Computed values

orthorhombic LiHTe (Pmc21), (110) surface plane, 3.7 Å thick | HSE06 | ionization potential: 5.88 eV
orthorhombic cesium thallium copper chloride (CsTlCu2Cl4) (I222), (100) surface plane, 18.4 Å thick | SG4 | ionization potential: 5.12 eV
orthorhombic barium calcium cadmium antimonide (BaCaCdSb2) (Cmc21), (100) surface plane, 9.4 Å thick | HSE06 | ionization potential: 4.01 eV
tetragonal silver telluride (Ag3Te) (I4/mmm), (100) surface plane, 4.3 Å thick | EV93 | ionization potential: 3.56 eV
ScIn3AlN5 (Imm2), (100) surface, 6.9 Å film | HSE03 | ionization potential: 5.30 eV
La2Ni2O5 (P42/m), (101) surface, 8.3 Å film | PBEsol+U | ionization potential: 4.53 eV
monoclinic calcium lanthanum zirconium oxide (CaLa2ZrO6) (P21/c), (010) surface plane, 9.0 Å thick | r2SCAN | ionization potential: 5.52 eV
rhombohedral ordered Mg0.2Cd0.8Se0.4Te0.6 (R3m), (11-20) surface plane, 4.5 Å thick | HSE06 | ionization potential: 6.15 eV
InAl4As3Sb2 (C2), (100) surface, 9.4 Å film | HSEsol | ionization potential: 5.44 eV
monoclinic zirconium tin sulfide (ZrSnS4) (P21/m), 2D form, 1-layer-thick film | r²SCAN+rVV10 | ionization potential: 6.95 eV
trigonal barium magnesium bismuth hydride (BaMgBiH) (P3m1), (11-20) surface plane, 12.0 Å thick | LDA | ionization potential: 4.37 eV
hexagonal Pb2KC2O6F (P63/mmc), 2D form, 2-layer | rVV10 | ionization potential: 5.26 eV
rhombohedral intermetallic RbNaTlBi (R3m), (11-20) surface plane, 7.9 Å thick | TM | ionization potential: 3.03 eV
hexagonal perovskite rubidium cobalt trichloride, (11-20) surface plane, 6.9 Å thick | HISS (remark: doubtful: this k-mesh is coarse for a metal) | ionization potential: 7.83 eV
rhombohedral Pb3Mg2S3Se2 (R3m), (11-20) surface plane, 6.0 Å thick | MS2 | ionization potential: 4.64 eV
Ra2TeF2 (I4/mmm), (100) surface, 4.4 Å film | HSE12s | ionization potential: 3.75 eV
monoclinic scandium indium zinc selenide (ScInZnSe3) (P21/m), (010) surface plane, 5.8 Å thick | HSE06 | ionization potential: 4.98 eV
AsSeCl, 2D form | LDA (remark: doubtful) | ionization potential: 5.90 eV
monoclinic ordered Hf0.6Zr0.4S1.8Te0.2 (Cm), 2D form, 2-layer | r²SCAN+rVV10 (remark: doubtful) | ionization potential: 5.50 eV
AcCuF6 (R-3m), (11-20) surface, 10.7 Å film | HSE06 | ionization potential: 10.55 eV
trigonal PtSSe (P-3m1), 2D form, 4-layer | rev-vdW-DF2 | ionization potential: 5.65 eV
RhNbO4 (P2/c), (010) surface, 17.1 Å film | HSE06 | ionization potential: 7.66 eV
orthorhombic yttrium scandium indium nitride (YSc2InN4) (Imma), (110) surface plane, 9.2 Å thick | HSE06 | ionization potential: 4.24 eV
K2CuIrH6 (P-3m1), (11-20) surface, 8.4 Å film | LDA | ionization potential: 3.68 eV